Calculated properties

formula & symmetry & system & method & energy of formation [eV] \\
\hline
M-type GdTaO$_{4}$ & C2/c & neutral vacancy on the tantalum sublattice (VTa), μ_Ta at the Ta-rich limit & r2SCAN & 14.40 \\
CdCu2GeSeS3 & Cm & neutral missing sulfur atom, μ_S at the S-rich limit & r2SCAN & 2.06 \\
NbO(AsO$_{4}$) & P4/n & neutral vacancy on the oxygen sublattice (VO), μ_O at the O-rich limit & r2SCAN & 2.51 \\
Sr$_{2}$AgGe$_{2}$ & C2/m & neutral vacancy on the strontium sublattice (VSr), μ_Sr at the Sr-rich limit & r2SCAN & 2.88 \\
BiAsO4 & I41/a & neutral O vacancy, O-rich & PBE0 & 2.17 \\
Fe$_{5}$CoGa$_{2}$ & Pbam & neutral vacancy on the iron sublattice (VFe), μ_Fe at the Fe-rich limit & r2SCAN & 1.60 \\
spinel CdSc$_{2}$Se$_{4}$ & - & neutral vacancy on the selenium sublattice (VSe), μ_Se at the Se-rich limit & r2SCAN+rVV10 & 3.07 \\
Ba$_{2}$CaUO$_{6}$ & P2$_{1}$/c & neutral vacancy on the oxygen sublattice (VO), μ_O at the O-rich limit & r2SCAN & 5.09 \\